r²SCAN run on Co atom at the [1-100]-axis symmetric tilt grain boundary on the (11-21) plane of hcp Ru, substituting for Ru 1.9 Å from the boundary plane, one solute atom per 0.84 nm² (remark: this method missed its lab check) finished: segregation energy from a substitutional site in bulk Ru (negative if bound) = -0.20 eV